Relaxed structures from a DFT study of the reaction O-H* + MgCp2 → O-Mg(C5H5)* + CpH (first ligand exchange) on amorphous SiO2 with 4.1 OH per nm²

They can include metastable forms, forms that only their symmetry keeps from distorting, and reference structures, such as a clean host or a free molecule. Many lattices were held, and may come from another functional. Learned potentials proposed many of the starting structures, and made any amorphous part.

A slab (5 C, 16 H, 1 Mg, 60 O and 29 Si atoms), relaxed in r2SCAN+rVV10 with the first 34 atoms held:
111
Lattice="12.0481 0 0 -0.1842 12.0409 0 0 0 27.5" pbc="T T F"
H 6.495 8.504 6
H 1.397 2.37 6.221
H 5.891 4.253 6.189
H 11.44 11.547 6.235
O 0.269 11.591 6.618
O 0.771 2.226 6.933
O 8.161 3.645 7.092
H 10.633 4.226 7.212
Si 6.606 3.958 7.436
Si 6.571 8.685 7.449
Si 0.771 0.764 7.654
O 7.192 10.182 7.743
H 2.94 4.14 7.884
Si 9.444 3.98 8.027
O 5.941 2.668 8.148
O 7.549 7.546 8.092
O 5.076 8.57 8.086
O 2.237 0.405 8.21
O 6.488 5.182 8.481
O 9.145 0.083 8.704
O 11.695 0.874 8.784
O 9.067 5.368 8.81
O 3.884 10.753 8.875
O 9.703 2.679 8.951
Si 7.654 6.183 8.968
Si 7.948 10.878 9
Si 3.326 0.06 9.347
Si 10.2 1.178 9.301
Si 4.285 9.267 9.312
O 8.806 9.659 9.647
O 2.968 8.441 9.835
O 6.863 11.426 10.101
O 5.329 9.28 10.562
O 2.308 11.819 10.685
Si 3.025 4.28 9.319
O 3.044 5.879 9.431
O 4.472 1.159 9.656
Si 5.365 2.508 9.664
O 4.387 3.74 10
O 1.808 3.55 10.106
O 7.349 6.412 10.55
Si 2.855 7.007 10.536
O 6.538 2.604 10.785
O 10.346 1.099 10.905
O 1.385 6.769 11.179
Si 9.176 9.497 11.225
O 11.741 3.271 11.526
O 10.638 10.066 11.532
Si 1.311 3.293 11.63
O 4.128 7.016 11.56
O 9.034 3.196 11.726
O 9.022 7.976 11.716
Si 7.081 11.501 11.709
Si 10.445 2.386 11.896
Si 4.967 8.383 11.907
Si 7.613 2.438 11.988
Si 7.696 7.079 11.979
Si 1.99 0.27 12.139
O 7.962 0.861 12.064
O 8.116 10.34 12.107
O 1.961 1.908 12.21
O 0.303 11.813 12.394
O 1.749 4.576 12.549
O 6.4 7.935 12.51
Si 1.172 6.103 12.644
O 5.809 11.365 12.702
O 3.992 9.226 12.873
Si 11.358 10.64 12.861
O 8.058 6.071 13.193
O 11.721 6.039 13.258
O 2.73 11.581 13.256
O 10.667 1.905 13.411
H 4.363 5.334 13.433
O 7.111 2.823 13.473
O 0.108 9.367 13.454
O 1.898 7.212 13.6
O 10.292 11.321 13.902
Si 3.336 10.241 13.957
Si 1.082 8.426 14.348
H 3.639 2.926 14.391
Si 5.884 11.367 14.358
Si 10.258 0.792 14.507
C 4.157 5.098 14.469
Si 8.428 6.446 14.743
H 8 10.692 14.705
O 6.159 0.831 14.89
O 8.713 1.087 14.895
Si 7.324 1.967 14.886
Si 11.512 6.173 14.891
H 7.532 8.616 14.888
O 2.242 9.44 14.859
O 7.093 10.407 14.873
O 4.528 10.712 14.929
C 3.767 3.83 14.973
O 9.937 6.045 15.137
O 8.248 7.992 15.085
O 0.102 7.617 15.369
H 4.446 7.062 15.495
C 4.199 6.009 15.555
O 0.158 4.947 15.689
O 7.518 5.477 15.722
O 11.234 0.876 15.791
H 1.11 4.951 15.85
Mg 5.819 4.385 15.881
H 7.938 4.597 15.904
O 7.147 2.999 16.066
H 11.312 1.721 16.242
C 3.576 3.953 16.373
C 3.849 5.303 16.736
H 3.286 3.158 17.049
H 3.773 5.725 17.73

A slab (5 C, 16 H, 1 Mg, 60 O and 29 Si atoms), relaxed in r2SCAN+rVV10 with the first 34 atoms held:
111
Lattice="12.0481 0 0 -0.1842 12.0409 0 0 0 27.5" pbc="T T F"
H 6.495 8.504 6
H 1.397 2.37 6.221
H 5.891 4.253 6.189
H 11.44 11.547 6.235
O 0.269 11.591 6.618
O 0.771 2.226 6.933
O 8.161 3.645 7.092
H 10.633 4.226 7.212
Si 6.606 3.958 7.436
Si 6.571 8.685 7.449
Si 0.771 0.764 7.654
O 7.192 10.182 7.743
H 2.94 4.14 7.884
Si 9.444 3.98 8.027
O 5.941 2.668 8.148
O 7.549 7.546 8.092
O 5.076 8.57 8.086
O 2.237 0.405 8.21
O 6.488 5.182 8.481
O 9.145 0.083 8.704
O 11.695 0.874 8.784
O 9.067 5.368 8.81
O 3.884 10.753 8.875
O 9.703 2.679 8.951
Si 7.654 6.183 8.968
Si 7.948 10.878 9
Si 3.326 0.06 9.347
Si 10.2 1.178 9.301
Si 4.285 9.267 9.312
O 8.806 9.659 9.647
O 2.968 8.441 9.835
O 6.863 11.426 10.101
O 5.329 9.28 10.562
O 2.308 11.819 10.685
Si 3.008 4.294 9.329
O 2.999 5.89 9.466
O 4.472 1.165 9.662
Si 5.364 2.519 9.669
O 4.379 3.75 9.988
O 1.799 3.586 10.15
O 7.336 6.428 10.539
Si 2.843 7.022 10.577
O 6.526 2.641 10.808
O 10.359 1.095 10.901
Si 9.199 9.488 11.216
O 1.398 6.797 11.285
O 10.686 10.017 11.477
O 11.736 3.269 11.572
O 4.128 7.029 11.583
Si 1.304 3.309 11.672
O 9.017 7.976 11.73
Si 7.111 11.501 11.708
O 9.05 3.193 11.76
Si 10.451 2.36 11.918
Si 4.965 8.398 11.909
O 7.98 0.873 11.996
Si 7.618 2.442 11.995
Si 7.675 7.092 11.967
Si 2.016 0.29 12.138
O 8.175 10.366 12.106
O 1.972 1.922 12.222
O 0.334 11.807 12.356
O 6.41 7.988 12.493
O 1.706 4.575 12.637
Si 1.159 6.111 12.742
O 5.871 11.366 12.746
Si 11.454 10.573 12.783
O 3.985 9.255 12.861
O 7.97 6.06 13.167
O 11.692 6.124 13.338
O 0.277 9.31 13.289
O 2.761 11.62 13.265
O 10.691 1.814 13.411
O 7.155 2.75 13.514
O 1.946 7.151 13.733
O 10.423 11.186 13.889
Si 3.362 10.276 13.954
Si 1.151 8.451 14.352
Si 5.931 11.34 14.4
Si 10.307 0.649 14.463
O 8.72 0.806 14.734
Si 8.176 6.353 14.763
H 8.011 10.693 14.813
Si 7.448 1.847 14.864
Si 11.299 6.459 14.907
O 2.276 9.486 14.875
O 7.12 10.33 14.902
O 4.558 10.701 14.941
O 6.218 0.788 14.987
O 9.727 6.744 14.985
H 7.204 8.563 15.026
O 7.215 7.618 15.29
O 0.088 7.793 15.388
H 3.293 5.94 15.473
O 7.55 5.263 15.725
O 11.19 0.778 15.808
O 11.689 5.203 15.854
H 7.621 3.765 15.996
O 7.621 2.768 16.142
H 11.095 1.579 16.33
H 0.399 5.309 16.436
C 3.816 6.1 16.408
Mg 6.111 6.34 16.459
H 3.841 8.332 16.585
C 4.113 7.365 16.986
H 4.292 4.024 17.09
C 4.338 5.092 17.261
C 4.827 7.135 18.191
C 4.963 5.729 18.361
H 5.175 7.898 18.876
H 5.447 5.233 19.192

A slab (5 C, 16 H, 1 Mg, 60 O and 29 Si atoms), relaxed in r2SCAN+rVV10 with the first 34 atoms held:
111
Lattice="12.0481 0 0 -0.1842 12.0409 0 0 0 27.5" pbc="T T F"
H 6.495 8.504 6
H 1.397 2.37 6.221
H 5.891 4.253 6.189
H 11.44 11.547 6.236
O 0.269 11.59 6.618
O 0.771 2.226 6.933
O 8.161 3.645 7.092
H 10.634 4.226 7.212
Si 6.606 3.958 7.436
Si 6.571 8.685 7.449
Si 0.771 0.764 7.654
O 7.192 10.182 7.744
H 2.94 4.14 7.884
Si 9.444 3.98 8.027
O 5.941 2.668 8.148
O 7.549 7.546 8.092
O 5.076 8.57 8.086
O 2.237 0.405 8.21
O 6.488 5.182 8.481
O 9.145 0.083 8.704
O 11.695 0.874 8.784
O 9.067 5.368 8.81
O 3.884 10.753 8.875
O 9.703 2.679 8.951
Si 7.654 6.183 8.968
Si 7.948 10.878 9
Si 3.326 0.06 9.346
Si 10.2 1.178 9.301
Si 4.285 9.267 9.312
O 8.806 9.659 9.647
O 2.968 8.441 9.835
O 6.863 11.426 10.101
O 5.329 9.28 10.562
O 2.308 11.819 10.685
Si 3.013 4.29 9.327
O 3.006 5.887 9.454
O 4.471 1.165 9.66
Si 5.365 2.516 9.669
O 4.384 3.75 9.991
O 1.807 3.575 10.144
O 7.344 6.416 10.546
Si 2.844 7.017 10.566
O 6.529 2.623 10.805
O 10.35 1.092 10.903
Si 9.2 9.488 11.217
O 1.396 6.783 11.261
O 10.683 10.02 11.503
O 11.738 3.267 11.555
O 4.131 7.02 11.572
O 9.044 3.187 11.749
Si 1.307 3.304 11.665
O 9.015 7.975 11.727
Si 7.103 11.492 11.704
Si 10.449 2.365 11.911
Si 4.956 8.396 11.905
O 7.959 0.864 12.047
Si 7.613 2.439 12.002
Si 7.669 7.097 11.972
Si 2.016 0.28 12.145
O 8.173 10.365 12.102
O 1.966 1.915 12.224
O 0.337 11.794 12.388
O 6.402 7.991 12.484
O 1.713 4.573 12.623
Si 1.176 6.115 12.731
O 5.843 11.321 12.705
O 3.959 9.245 12.845
Si 11.423 10.587 12.824
O 7.968 6.1 13.209
O 11.718 6.113 13.348
O 2.772 11.618 13.269
O 10.688 1.845 13.412
O 0.205 9.321 13.384
O 7.151 2.79 13.511
O 1.955 7.183 13.691
H 4.391 5.595 13.929
O 10.362 11.239 13.888
Si 3.366 10.264 13.955
Si 1.156 8.445 14.37
Si 5.931 11.324 14.356
Si 10.295 0.705 14.487
H 3.75 3.045 14.515
H 8.055 10.726 14.707
O 8.736 0.947 14.84
Si 8.194 6.538 14.772
O 6.185 0.786 14.889
Si 7.382 1.884 14.891
C 4.259 5.185 14.923
Si 11.32 6.439 14.916
O 2.278 9.488 14.88
O 7.166 10.384 14.864
O 4.582 10.666 14.926
O 9.768 6.804 14.988
H 7.261 8.659 15.025
C 3.914 3.841 15.231
O 7.271 7.722 15.296
O 0.157 7.725 15.428
O 7.725 5.302 15.743
O 11.238 0.794 15.796
H 8.205 4.447 15.764
O 11.575 5.146 15.86
O 7.313 2.852 16.125
Mg 6.021 4.273 16.125
H 0.434 4.946 16.114
C 4.377 5.9 16.141
H 4.641 6.945 16.239
H 11.149 1.562 16.366
C 3.825 3.724 16.641
H 3.589 2.821 17.189
C 4.118 4.996 17.207
H 4.111 5.241 18.261

A slab (5 C, 16 H, 1 Mg, 60 O and 29 Si atoms), relaxed in r2SCAN+rVV10 with the first 34 atoms held:
111
Lattice="12.0481 0 0 -0.1842 12.0409 0 0 0 27.5" pbc="T T F"
H 6.495 8.504 6
H 1.397 2.37 6.221
H 5.891 4.253 6.189
H 11.44 11.547 6.236
O 0.269 11.59 6.618
O 0.771 2.226 6.933
O 8.161 3.645 7.092
H 10.634 4.226 7.212
Si 6.606 3.958 7.436
Si 6.571 8.685 7.449
Si 0.771 0.764 7.654
O 7.192 10.182 7.744
H 2.94 4.14 7.884
Si 9.444 3.98 8.027
O 5.941 2.668 8.148
O 7.549 7.546 8.092
O 5.076 8.57 8.086
O 2.237 0.405 8.21
O 6.488 5.182 8.481
O 9.145 0.083 8.704
O 11.695 0.874 8.784
O 9.067 5.368 8.81
O 3.884 10.753 8.875
O 9.703 2.679 8.951
Si 7.654 6.183 8.968
Si 7.948 10.878 9
Si 3.326 0.06 9.346
Si 10.2 1.178 9.301
Si 4.285 9.267 9.312
O 8.806 9.659 9.647
O 2.968 8.441 9.835
O 6.863 11.426 10.101
O 5.329 9.28 10.562
O 2.308 11.819 10.685
Si 3.028 4.285 9.322
O 3.04 5.883 9.445
O 4.469 1.161 9.655
Si 5.364 2.508 9.66
O 4.391 3.743 10
O 1.814 3.562 10.117
O 7.339 6.392 10.553
Si 2.851 7.013 10.55
O 6.548 2.597 10.763
O 10.363 1.106 10.903
O 1.385 6.774 11.206
Si 9.178 9.496 11.224
O 11.747 3.287 11.528
O 10.636 10.065 11.546
Si 1.316 3.301 11.64
O 4.122 7.025 11.578
O 9.042 3.206 11.7
O 9.028 7.962 11.669
Si 7.092 11.504 11.713
Si 10.451 2.398 11.888
Si 4.972 8.387 11.911
O 7.99 0.863 12.037
Si 7.626 2.437 11.959
Si 7.702 7.081 11.965
Si 1.991 0.276 12.137
O 8.106 10.323 12.106
O 1.962 1.913 12.212
O 0.307 11.815 12.387
O 6.409 7.935 12.506
O 1.748 4.578 12.575
Si 1.17 6.107 12.672
O 5.828 11.401 12.726
O 4.019 9.24 12.89
Si 11.366 10.644 12.868
O 8.09 6.115 13.216
O 11.72 6.045 13.299
O 2.733 11.589 13.255
O 10.663 1.926 13.407
O 7.11 2.83 13.429
H 4.25 5.106 13.542
O 0.13 9.376 13.456
O 1.904 7.21 13.629
O 10.32 11.339 13.914
Si 3.35 10.259 13.961
Si 1.094 8.44 14.362
Si 5.884 11.445 14.381
Si 10.258 0.81 14.499
C 4.2 5.042 14.621
H 7.935 8.973 14.621
Si 8.522 6.703 14.678
O 8.634 8.298 14.731
O 6.156 0.909 14.918
O 8.697 1.065 14.865
Si 7.349 2.034 14.869
Si 11.502 6.2 14.93
O 2.263 9.449 14.868
O 7.13 10.534 14.927
O 4.536 10.755 14.933
H 3.804 2.872 14.982
H 7.931 11.055 15.083
O 9.916 6.092 15.184
H 4.483 7.163 15.248
C 3.949 3.869 15.38
O 0.108 7.644 15.39
C 4.335 6.124 15.524
O 0.129 4.98 15.749
O 11.207 0.921 15.803
O 7.355 6.19 15.765
Mg 6.109 4.57 15.901
H 1.076 4.999 15.928
O 7.283 3.108 16.005
H 6.838 6.938 16.093
H 11.252 1.772 16.248
C 3.954 4.224 16.753
C 4.2 5.622 16.844
H 3.805 3.548 17.584
H 4.224 6.206 17.756
